First-principles data

CoLa in P21/m was studied in r²SCAN, where its a equals 3.954 Å, its b lattice parameter equals 3.860 Å, its c equals 6.352 Å, its calculated density equals 7.132 g/cm^3, its nearest-neighbor distance averaged over all atoms equals 2.612 Å and its Co–neighbour distance averaged over the 2 closest atoms equals 2.281 Å.
A two-dimensional crystal of ordered Sb2Se1.5Te1.5 in Cm (2L) was studied in r2SCAN+D3(BJ) (remark: doubtful), where its VBM depth below vacuum equals 5.1 eV.